{"formula": "Y4SeS2", "sg": "R-3m", "case": "(10-11) slab, 6.6-Å-thick slab", "xc": "r2SCAN", "density of states N(E) averaged over approximately E_F ± 0.2 eV [states/eV per atom]": 0.855}
{"formula": "NiAuSn6", "sg": "C2/m", "case": "(110) surface, 9.9 Å film", "xc": "LDA", "density of states N(E) averaged over approximately E_F ± 0.2 eV [states/eV per atom]": 0.508}
{"formula": "MgLaCu2", "case": "(10-10)-oriented slab, with a thickness of about 8 Å", "xc": "PBEsol+SOC", "density of states N(E) averaged over approximately E_F ± 0.2 eV [states/eV per atom]": 0.727}
{"formula": "LaRhSn2", "sg": "Cmcm", "case": "(100) slab, 4.5-Å-thick slab", "xc": "HSE12s", "density of states N(E) averaged over approximately E_F ± 0.2 eV [states/eV per atom]": 0.486}